DFT results

Formula	Case	Method	q$_B$(reacting Cu, TS) from Bader charge analysis [e]	q$_B$(reacting C, TS) from Bader charge analysis [e]	q$_B$(reacting H, TS) from Bader charge analysis [e]
bare Cu(100) slab	reaction Ru(EtCp)2 → C14H17Ru* + H* (by C-H scission; Ru(EtCp)2 = bis(ethylcyclopentadienyl)ruthenium) at a full inhibitor layer of (dimethylamino)trimethylsilane (bound by SiMe3(NMe2) → SiC5H14N* + ½ H2; 2.0 per nm²), in-plane cell area 1.01 nm²	r2SCAN+rVV10	0.21	-0.19	-0.13